| Formula | Symmetry | System | Theory | Remark | Result |
|---|---|---|---|---|---|
| Al4NP3 | Amm2 | - | r2SCAN | - | lowest optical phonon at the zone centre (negative if imaginary) 110.4 cm⁻¹ |
| orthorhombic MgCd2HgSe4 | No. 25 | - | r2SCAN | - | lowest optical phonon at the zone centre (negative if imaginary) 24.50 cm⁻¹; mean lattice thermal conductivity at 300 K 1.627 W/(m K); mean lattice thermal conductivity at 300 K with a single isotope of each element 1.644 W/(m K) |
| tetragonal TiIrGa5 | No. 123 | - | HSE06 | - | lowest optical phonon at the zone centre (negative if imaginary) 75.52 cm⁻¹ |
| orthorhombic YScN2 | No. 59 | (001) biaxial strain, ε = +1.5% | r2SCAN | doubtful: two programs disagree under PBEsol | lowest optical phonon at the zone centre (negative if imaginary) 49.15 cm⁻¹ |
| monoclinic HfSnSe2Te2 | No. 12 | - | rVV10 | - | lowest optical phonon at the zone centre (negative if imaginary) 19.38 cm⁻¹ |
| cubic RhPb2 | No. 225 | - | PBEsol | - | lowest optical phonon at the zone centre (negative if imaginary) 101.9 cm⁻¹ |
| orthorhombic GeTe | No. 63 | - | HSE06+D3(BJ) | - | lowest optical phonon at the zone centre (negative if imaginary) -25.18 cm⁻¹ |
| monoclinic InAl2P2Sb | No. 8 | uniaxially strained by -1.2% along [100] | r2SCAN | - | lowest optical phonon at the zone centre (negative if imaginary) 70.93 cm⁻¹; mean lattice thermal conductivity at 300 K 22.43 W/(m K); mean lattice thermal conductivity at 300 K with a single isotope of each element 22.59 W/(m K) |
| tetragonal BaIrGe | No. 129 | - | r2SCAN | - | lowest optical phonon at the zone centre (negative if imaginary) 64.50 cm⁻¹ |
| Zr2AgAl | P4/mmm | +1% uniaxial strain along [110] | PBEsol | - | lowest optical phonon at the zone centre (negative if imaginary) 112.9 cm⁻¹ |
| rhombohedral In4AsSb3 | No. 160 | - | PET-OMAD-S (machine-learned potential) | - | lowest optical phonon at the zone centre (negative if imaginary) 28.83 cm⁻¹ |
| trigonal Sn2PbSi | No. 156 | at 1.5 gigapascals | PBEsol | - | lowest optical phonon at the zone centre (negative if imaginary) 17.53 cm⁻¹ |